Computed values

compound; symmetry; case; method; remark; result
MoNi6Zn; P4/mmm; on the lattice of MoPd6Zn; HSE; -; lowest zone-center optical phonon frequency (negative if imaginary) -35.60 cm^-1
BaSr3O4; Pm-3m; at 8 GPa; PET-MAD-S 1.6 (machine-learned potential); -; "directionally averaged lattice thermal conductivity κL at 300 K 7.132 W/(m·K); directionally averaged lattice thermal conductivity at 300 K without isotope scattering 7.153 W/(m·K)"
Na2Ga2SeTe3; C2; -; HSE; -; theoretical band-gap energy 2.44 eV
PbS2SeSn2; Cmc21; -; GGA-PBEsol; -; enthalpy of formation -0.48 eV per atom
AuHf2Ni; Amm2; -; LDA; -; "density of electronic states g(E) within roughly 0.2 eV on either side of the Fermi level 0.980 states/eV per atom; average vF 2.391 10⁵ m/s"
barium aluminate; C2; -; r²SCAN; -; maximum zone-centre phonon frequency ω_max of the modelled cell 970.8 cm^-1
BiSTe; P1; -; HISS+SOC; -; theoretical band-gap energy 0.33 eV
AlInPSb; Pmm2; at 2 GPa; PET-MAD-S 1.6 (machine-learned potential); -; "directionally averaged lattice thermal conductivity κL at 300 K 19.07 W/(m·K); directionally averaged lattice thermal conductivity at 300 K without isotope scattering 19.22 W/(m·K)"
Au8SnSi; P-42m; -; WC; -; "density of electronic states g(E) within roughly 0.4 eV on either side of the Fermi level 0.178 states/eV per atom; maximum zone-centre phonon frequency ω_max of the modelled cell 340.7 cm^-1"
RbAg2CuS2; I4/mmm; -; mBJ; -; me* 0.33 m_0
AgC2Na; P-6m2; -; r²SCAN; -; maximum zone-centre phonon frequency ω_max of the modelled cell 2007 cm^-1
CMoNTi; Pmm2; -; GGA-PBEsol; -; "density of electronic states g(E) within roughly 0.2 eV on either side of the Fermi level 0.674 states/eV per atom; average vF 2.497 10⁵ m/s; isotropic shear modulus μ (Hill approximation) 184.5 GPa; Hill-averaged Young's modulus 460.6 GPa; orientationally averaged unscreened plasma frequency 3.817 eV; direction-averaged ρλ 10.32 10⁻¹⁶ Ω m²"
BaIn2Mg2Na; P-3m1; on the lattice of BaCaMg2In2; GGA-PBEsol; -; ρ0λ along c 29.44 10⁻¹⁶ Ω m²
h-BN; P63/mmc; -2.4% biaxial strain in the (0001) plane; r2SCAN+rVV10; -; "strain energy Es 38.67 meV per atom; avg. in-plane stress (+ = tension) -30.67 GPa"
AuPt2Sc3; P4/mmm; -; PET-OMat-S (machine-learned potential); -; cell volume per atom 18.7 A^3/atom
Pd5Sn; C2/m; -1.5% biaxial strain in the (010) plane; HSE12s; -; cell volume per atom 15.4 A^3/atom
SrPtSeO6; P312; -; GGA-PBEsol; -; enthalpy of formation -1.33 eV per atom
Ta2V4N3; C2/m; -; PET-OMat-S (machine-learned potential); -; cell volume per atom 11.6 A^3/atom
Ti2Sn2Te3SSe4; P1; +2.4% shear strain between [010] and [001]; PBEsol0; -; theoretical min. direct gap 1.750 eV
Ga2N3ScZr6; C2/m; -; LDA; doubtful: it includes the strain energy of another functional's geometry; enthalpy of formation -1.22 eV per atom
BaIrRhO6; P312; -1% uniaxial strain along [0001]; HSE; -; lowest zone-center optical phonon frequency (negative if imaginary) 83.41 cm^-1
ordered HgBr0.5I0.5; P42cm; on the lattice of Au2BrI; r2SCAN+D3(BJ); -; theoretical band-gap energy 0.00 eV
AlNb2Ru3; P4/mmm; -; PET-OMat-S (machine-learned potential); -; "single-crystal elastic constant C44 85.52 GPa; Poisson's ratio from the Hill-averaged bulk and shear moduli 0.338; polycrystalline longitudinal elastic wave velocity vl 5.899 km/s; polycrystalline transverse sound velocity 2.916 km/s; θD^el 392.9 K"
Al3As3SSe2Si3; P31m; -; HSE06+D3; -; "maximum zone-centre phonon frequency ω_max of the modelled cell 509.9 cm^-1; enthalpy of mixing ΔH_mix from the P3m1 end members AlAsSiS and AlAsSiSe -1.881 meV per atom"